DFT results

Formula, Symmetry, Theory, Energy of the lowest plasmon for the best-conducting or the mean polarisation [eV]
LiMgCdIn, R-3m, "r²SCAN, for the best-conducting or the mean polarisation", 10.25